Calculated properties

La3Y3Nb2O14 [Pm]
functional: TPSS
remark: doubtful: it includes the strain energy of another functional's geometry
formation energy: -3.3 eV/atom

ScGa2AlO6 [R3]
functional: PBEsol
calculated widest gap near the Fermi level: 3.973 eV
calculated gap between filled and empty levels: 3.973 eV

BiSb3Te6 [Cm, monoclinic], neutral tellurium-site vacancy (site 4 of 6), 30-atom cell
functional: PBE+D3(BJ)
mean outward shift of the defect site's first shell of neighbours: -0.150 Å
largest shift of a host atom: 0.161 Å

N-phase NaNbO3, (11-20) surface plane, 8.2 Å film
functional: LDA
calculated band gap: 2.7 eV
experiment: bulk NaNbO3 (Pbcm): band gap = 3.28 eV (approximate)